DFT results

Within r2SCAN, Ca2LuBiO6 (P21/c) is found to have an energy separation ΔE to the next valence band of 0.00 eV.
Within r2SCAN, hexagonal AlTi2O (P63/mmc) (remark: metallic, and in good metals electrons carry most of the heat) is found to have an electronic contribution to the thermal conductivity at 300 K (Wiedemann–Franz law) of 13 W/mK, a bulk/shear modulus ratio of 1.55, a longitudinal speed of sound of 8.33 km/s, a transverse sound velocity of 4.91 km/s, an average sound velocity of 5.44 km/s, a Debye characteristic temperature of 692 K and a minimum lattice thermal conductivity κ_min of 1.8 W/mK.